Calculated properties

Task: estimate the PBEsol, from the optical spectrum result for Ti6SnSb (space group Pm-3) (wavelength: 633, thickness: 10).
Answer: plasma energy of the free electrons 3.50 eV

Q: What does PBEsol, from the optical spectrum give for CaNi2Ge2 (space group I4/mmm) (wavelength: 633, thickness: 10)?
A: The plasma energy of the free electrons is 5.28 eV.

Task: estimate the r2SCAN, from the optical spectrum result for Sc2CuGa3 (space group Pmm2).
Answer: plasma energy of the free electrons 4.55 eV

Task: estimate the r2SCAN, from the optical spectrum result for ZrNb4 (space group C2/m).
Answer: plasma energy of the free electrons 6.13 eV

Q: What does r2SCAN, from the optical spectrum give for Zr2Se2S (space group C2/m)?
A: The plasma energy of the free electrons is 3.83 eV.

Task: estimate the PBEsol, from the optical spectrum result for Si2TeSe (space group Pm) (wavelength: 633, thickness: 10).
Answer: plasma energy of the free electrons 2.11 eV

Task: estimate the r2SCAN, from the optical spectrum result for Sc4GeSe3 (space group C2/m).
Answer: plasma energy of the free electrons 4.22 eV

Q: What does r2SCAN, from the optical spectrum give for MgPd6Tl (space group Fm-3m)?
A: The plasma energy of the free electrons is 4.71 eV.

Q: What does r2SCAN, from the optical spectrum give for Zr4GeC3 (space group P63/mmc)?
A: The plasma energy of the free electrons is 4.21 eV.

Q: What does r2SCAN+rVV10, from the optical spectrum give for Bi2In2Te5 (space group P-3m1)?
A: The plasma energy of the free electrons is 2.30 eV.

Task: estimate the r2SCAN, from the optical spectrum result for Pr3Nd2Te6 (space group C2/m).
Answer: plasma energy of the free electrons 3.69 eV

Task: estimate the r2SCAN, from the optical spectrum result for NiCu3 (space group Cmmm).
Answer: plasma energy of the free electrons 7.03 eV

Task: estimate the PBEsol, from the optical spectrum result for Ga8Se (space group I4/mmm) (wavelength: 555, thickness: 200).
Answer: plasma energy of the free electrons 7.72 eV

Q: What does r2SCAN+rVV10, from the optical spectrum give for HfGeS (space group P4/nmm)?
A: The plasma energy of the free electrons is 3.21 eV.

Task: estimate the r2SCAN+rVV10, from the optical spectrum result for Ca3Mg2Ni13 (space group R-3m).
Answer: plasma energy of the free electrons 3.14 eV

Task: estimate the r2SCAN, from the optical spectrum result for Zr9Cr4Fe (space group P63/mmc).
Answer: plasma energy of the free electrons 1.62 eV

Q: What does r2SCAN, from the optical spectrum give for Zr3O (space group P6322)?
A: The plasma energy of the free electrons is 2.44 eV.

Q: What does PBEsol, from the optical spectrum give for LaCuSi (space group P63/mmc) (wavelength: 633, thickness: 10)?
A: The plasma energy of the free electrons is 2.50 eV.

Q: What does r2SCAN+rVV10, from the optical spectrum give for Sn3Te (space group P4/mmm)?
A: The plasma energy of the free electrons is 6.58 eV.

Task: estimate the r2SCAN, from the optical spectrum result for Pd5Se8 (space group F-43m).
Answer: plasma energy of the free electrons 1.48 eV

Task: estimate the r2SCAN, from the optical spectrum result for PrZnSn (space group P63/mmc).
Answer: plasma energy of the free electrons 2.12 eV

Task: estimate the r2SCAN, from the optical spectrum result for NbNiAs (space group Pnma).
Answer: plasma energy of the free electrons 2.19 eV

Task: estimate the r2SCAN, from the optical spectrum result for BaOsSi (space group P4/nmm).
Answer: plasma energy of the free electrons 2.27 eV

Task: estimate the r2SCAN, from the optical spectrum result for InV2O5 (space group Cmcm).
Answer: plasma energy of the free electrons 1.54 eV

Task: estimate the r2SCAN, from the optical spectrum result for Mg2ZrSn (space group P4/mmm).
Answer: plasma energy of the free electrons 4.55 eV

Q: What does r2SCAN, from the optical spectrum give for CaPd4Te2 (space group P42/mnm)?
A: The plasma energy of the free electrons is 3.38 eV.

Task: estimate the r2SCAN, from the optical spectrum result for CaMgAl (space group Imma).
Answer: plasma energy of the free electrons 5.26 eV

Task: estimate the r2SCAN, from the optical spectrum result for Dy6Ni2Pb (space group Immm).
Answer: plasma energy of the free electrons 1.80 eV

Task: estimate the r2SCAN, from the optical spectrum result for HfTaPt6 (space group P63/mmc).
Answer: plasma energy of the free electrons 2.46 eV

Q: What does r2SCAN, from the optical spectrum give for NiRu2Al3 (space group Cmmm)?
A: The plasma energy of the free electrons is 5.01 eV.

Q: What does r2SCAN, from the optical spectrum give for GeAs3Se6 (space group R3) (wavelength: 2070, thickness: 10)?
A: The plasma energy of the free electrons is 1.51 eV.

Q: What does r2SCAN, from the optical spectrum give for La6FeSn2 (space group Fm-3m)?
A: The plasma energy of the free electrons is 2.95 eV.